YF3(010), reaction Y(OCH3)2* + F* → Y vacancy + YF(OCH3)2(g) at a top Y atom (originally bonded to 8 F), 1.66 nm² cell by r2SCAN+rVV10 (remark: not checked against measurements) -> energy required for desorption of the etch product 6.68 eV
uncoated AlN(10-10) substrate, ordered monolayer of the sulfonic acid C6H6O3S (R-SO3H → RSO3* + H*, R = phenyl, H* on a surface anion) by optB88-vdW on rev-vdW-DF2 geometries (remark: not checked against measurements; a small difference, which magnifies errors) -> differential reaction energy per molecule from 2.59 to 3.24 molecules/nm² (negative = favorable) -5.6 eV, differential reaction energy per molecule from 3.24 to 4.32 molecules/nm² (negative = favorable) -3.3 eV
HZO (HfZrO4) (Pc), W_Hf-V_Hf, polar orthorhombic, layer-by-layer Hf/Zr ordering on (001), defect charge -3, total spin 1/2, defect point group ≈ C1 by HSE06 -> total spin population on the Hf atoms 0.01 electrons, total spin population on the O atoms 0.22 electrons, total spin population on the W atoms 0.74 electrons, total spin population on the Zr atoms 0.04 electrons
wurtzite BeO (P63mc), Li on Be's site next to Li on Be's site, in its lowest form at each charge by HSEsol (remark: not checked against measurements) -> P_min (q = 0), lowest principal value of the elastic dipole tensor P_ij (P > 0 for expansion) 4.8 eV, second-largest principal component of the elastic dipole tensor for charge state 0 (positive if the defect expands the lattice) 20.1 eV, elastic dipole tensor, max. principal value (q = 0, > 0 for expansion) 23.5 eV
NiAl (Pm-3m), randomly placed Si atoms on Al sites, 6.1 per 100 lattice sites, or 12% of the Al sites by PBEsol -> RMS atomic displacement from lattice sites 0.06 Å, ε_max, largest principal strain against the volume-matched perfect crystal, in any cell, ±2 pp 0.4 %
first transition state (TS1) along the pathway by which HF breaks the Al–N bond of AlCl2(H2O)-NH2 (a cluster representing AlN) in water, 3 further explicit waters, etchant at 1 mol/L, a path on which the metal first binds the new group; at this point: Al-F forms by ωB97M-V/SMD//B3LYP-D4 -> Wiberg bond order (WBO) of the aluminum–nitrogen bond to the leaving group 0.40, IAO atomic charge at the Al centre 1.21 e, q_IAO(leaving N) -0.82 e, Wiberg bond index (WBI) for the incipient Al–F bond 0.10
an extra Co atom in amorphous Y2Si2O7, charge +2, mean over cells by DD-PBE0 on r2SCAN geometries (remark: not checked against measurements; a learned potential made the glass; a lower path may be missing) -> barrier to diffuse 10 Å from its lowest-energy site 2.53 eV
wurtzite ZnO (P63mc), Pb on Zn's site, net spin 1 μB at charge +1 and 0 μB at charge 0 by DD-r2SCAN + one-dimensional multiphonon theory with HSE06 coupling (remark: such values missed their lab check badly, and real capture can be far faster) -> direct NMP electron capture cross section, 300 K, charge state +1 2.5e-14 cm²
Ga-Zn-O in the amorphous phase (Ga:Zn at. ratio 2:1), Zn atom (bonded to 5 O; to 4 O without the defect; 3.84 Å from the defect) at an O vacancy holding one H (charge +1; as H on metal; the missing O was bonded to 3 Ga; nearest metals Ga at 1.8 Å, Ga at 1.9 Å, Ga at 2.8 Å, Ga at 3.5 Å and Ga at 3.7 Å) by HSE06 on r2SCAN geometries (remark: such values missed their lab check; a learned potential made the glass; includes a lasting rearrangement of the glass) -> ⁶⁷Zn quadrupole coupling constant (C_Q) -20.7 MHz
Ge(100)-(2×1), with one Cl on each dimer atom, one impact of a neutral 25 eV Ar atom, incident along the normal, aimed at a point 0.1 Å from the highest Ge atom, on a line that passes 0.70 Å from Cl 2.0 Å above the top and 0.10 Å from Ge at the top, slab at 0 K, depths below the host's highest atom, negative above it by r2SCAN molecular dynamics (remark: one trajectory, not a mean) -> potential energy change at 1.2 fs -0.01 eV, potential energy change at 7.1 fs 0.07 eV, potential energy change at 13 fs 0.95 eV, potential energy change at 19.3 fs 5.88 eV, potential energy change at 25.5 fs 11.62 eV, potential energy change at 29.5 fs 9.13 eV
wurtzite gallium nitride, As_N-P_N, charge +1, spin 1/2, about C1 symmetry, nucleus: Ga with 2 N at 1.87 Å, 1 P at 2.23 Å and 1 As at 2.30 Å, 2.3 Å from the atom with the most spin by r2SCAN on HSE06 geometries -> Voronoi spin population of the atom 0.051 electrons
•N≡Si2Ga dangling bond with an added H, near the interface of Si3N4 on polar-face Al0.25Ga0.75N, 1.3 Å on the a-Si3N4 side of interface 1, Al0.25Ga0.75N(0001) metal face by r2SCAN (remark: one site in one model; this method missed its lab check) -> N-H bond length, charge state 0 1.048 Å, harmonic N-H bond-stretching frequency, q = 0 2918 cm-1, anharmonic ν̃(N–H) stretch, charge state 0 2577 cm-1, harmonic ν(N-D) at q = 0 2133 cm-1, anharmonic ν(N-D), q = 0 1956 cm-1
bulk GaN (P63mc) in which calcium occupies 2.78% of the gallium positions (impurity density 1.2×10²¹ cm⁻³), neutral dopants arranged periodically, fixed undoped r2SCAN cell, without spin-orbit interaction by HSE06 on r2SCAN geometries (remark: not checked against measurements; the valence band edge is ill-defined) -> calculated mean energy of the lowest minority-channel dopant-induced gap band relative to the valence-band maximum 0.18 eV, calculated minimum energy of the lowest spin-minority impurity band in the band gap, measured from the valence band maximum 0.09 eV, calculated E_top − E_VBM of the lowest minority-spin in-gap impurity band 0.46 eV, degree of occupation of the lowest minority-spin impurity band in the forbidden gap 85 %, Ca-projected weight of the lowest spin-minority gap impurity band 7 %, proportion of the lowest in-gap impurity band localised on the neighbours of Ca (minority spin) 49 %
amorphous InGaZnO4 of low density (5.53 g/cm³), Ga atom (with a share of the trapped electrons; neighbours O at 1.87, 1.87 and 2.04 Å; nearest metal Zn at 2.40 Å; 1.45 Å from the defect) at an O vacancy with one H 2.7 Å away (charge -1; as H on metal; the missing O was bonded to 1 Ga and 2 Zn; the metals nearest to the vacant site are Ga at 1.4 Å, Zn at 1.8 Å, Ga at 2.9 Å, Zn at 3.4 Å and Ga at 3.7 Å) by r2SCAN ΔSCF (remark: not checked against measurements; a learned potential made the glass; metals trap two of the electrons, and in HSE06 such forms are almost never as stable as charge +1; without the cell's charged background, about 0.2 eV higher per unit of positive charge) -> ΔE_B(Ga 2p) with respect to the pristine-film Ga average -0.80 eV
Al8SbAs7 (F-43m), vanadium-for-Al substitution, site 16e of an ordered alloy, neighbours 3×As and 1×Sb, ⟨d⟩ = 2.49 Å, most favourable growth regime, elemental-referenced chemical potentials of -0.4 eV (V) and -0.32 eV (Al) by r2SCAN with HSE06 band edges (remark: not checked against measurements) -> formation energy E_f of the defect with charge +1 for a Fermi level at the top of the valence band 1.10 eV, formation energy E_f of the defect with charge 0 for a Fermi level at the top of the valence band 1.23 eV, formation energy E_f of the defect with charge -1 for a Fermi level at the top of the valence band 2.89 eV, formation energy E_f of the defect with charge -2 for a Fermi level at the top of the valence band 5.14 eV, midgap formation energy 1.23 eV
Me-amd adsorbed on Ru(10-15) precovered with 23.6 B per nm², 1.35 nm² cell, Me-amd: N,N'-dimethylacetamidinate by optB88-vdW//rev-vdW-DF2 (remark: the same calculation in rev-vdW-DF2 missed its lab check on clean surfaces; the surface itself rearranges; the layer rearranges into a higher form than its reference, and a lower one may exist; the search may have missed a lower arrangement of the layer) -> E_f [CH4(g)/NH3(g)/H2(g) reference] 0.98 eV, change in adsorption energy relative to the clean surface (positive = weaker binding) -0.84 eV
the gas-phase ligand exchange MoCp(CO)2(NO) + Al(CH3)3 → Mo(CH3)(CO)2(NO) + Al(CH3)2Cp by ωB97M-V//ωB97X-D3(BJ) (ωB97X-V for some structures) (remark: not checked against measurements; the saddle lies below the separated products) -> enthalpic barrier at 298 K from infinitely separated reactants along the singlet reaction path 189.7 kJ/mol
O2 adsorption complex on clean Nb(110), coverage 0.81 per nm², reacted: split into 2 × O (on Nb), 1 O-O bond opened by rev-vdW-DF2 (remark: the same calculation in r2SCAN+rVV10 missed its lab check) -> adsorption energy of the reacted state relative to the gas-phase molecule (negative if exothermic) -9.74 eV
beta-Ga2O3 (C2/m), interstitial Si, charge +4, no free-carrier scattering, 1e20 defects/cm³, averaged over directions by HSE06 (partly with r2SCAN force constants) + T-matrix and Boltzmann transport (remark: the same calculation in r2SCAN missed its lab check on dopants that give free carriers; the defect's scattering is probably a little low; rough, as a distortion around the defect is nearly unstable) -> κ_ph at 300 K for a 20 nm phonon-boundary scattering length 3.85 W/m-K, κ_ph at 300 K for a 100 nm phonon-boundary scattering length 5.14 W/m-K, κ_ph at 300 K for a 1000 nm phonon-boundary scattering length 6.76 W/m-K
amorphous In-Ga oxide (In:Ga = 2:1), O atom (bonded to 3 In and 1 Ga; to 2 In and 1 Ga without the defect; 3.31 Å from the defect) at an O vacancy holding one H (charge -1; as H on metal; the missing O was bonded to 2 In and 1 Ga; nearest metals In at 1.9 Å, In at 2.0 Å, Ga at 2.8 Å, In at 3.4 Å and In at 3.4 Å) by r2SCAN (remark: not checked against measurements; a learned potential made the glass; it may ionize in a larger cell; metals trap two of the electrons, and in HSE06 such forms are almost never as stable as charge +1; includes a lasting rearrangement of the glass; without the cell's charged background, about 0.2 eV higher per unit of positive charge; with the core hole its sign may differ) -> O 1s BE shift (initial state only) vs. mean O BE of the defect-free film 0.04 eV, change in the atom's initial-state O 1s binding energy on introducing the defect 0.19 eV
layer of adsorbed CH3CH(CH2)CH3 on the Al/Cu-terminated (101) facet of θ-CuAl2, slab area 1.41 × 10⁻¹⁴ cm² per cell by r2SCAN+rVV10//rev-vdW-DF2 (remark: not checked against measurements; the surface itself rearranges; at best metastable in rev-vdW-DF2; may be far too high, as forms that rebuild the surface were set aside) -> adsorbate formation energy averaged over the layer, 6.4 nm⁻², with chemical potentials set by CH4(g) and H2(g) 3.28 eV
transition state of the gas-phase ligand exchange Ti(CH3)2Cp2 + SiH2Cl2 → Ti(CH3)Cp2Cl + SiH2ClCH3, singlet pathway by ωB97X-D3(BJ) -> r(Si–C) for the bond being formed 1.90 Å, Mayer bond order of the forming Si-C bond 0.99
gaseous IrCl3, name: iridium trichloride by G0W0@ωB97X-D3(BJ)//ωB97X-D3(BJ) (remark: not checked against measurements) -> vertical ionization energy from occupied level 7 (counted from the HOMO, degenerate levels as one) 12.2 eV, vertical ionization energy from occupied level 8 (counted from the HOMO, degenerate levels as one) 12.5 eV, vertical ionization energy from occupied level 9 (counted from the HOMO, degenerate levels as one) 12.9 eV, vertical ionization energy from occupied level 10 (counted from the HOMO, degenerate levels as one) 13.0 eV, vertical ionization energy from occupied level 11 (counted from the HOMO, degenerate levels as one) 13.1 eV, vertical ionization energy from occupied level 12 (counted from the HOMO, degenerate levels as one) 13.3 eV
aqueous oxidation of the SiH(OH)-Si back bond at an edge site of an H-capped Si10 cluster modelling silicon (100), by H2O2 with HCl, 3 additional explicit water molecules, 1 M preassociated etchant, stepwise oxidation by PBE0-D3(BJ)/SMD//B3LYP-D4 (remark: this method missed its lab check) -> overall free-energy barrier ΔG‡ (25 °C, largest climb from the reactants or any earlier minimum) 94.8 kJ/mol, per-bond log10 TST rate (rate in s⁻¹) for 1 M preassociated etchant at T = 25 °C -3.8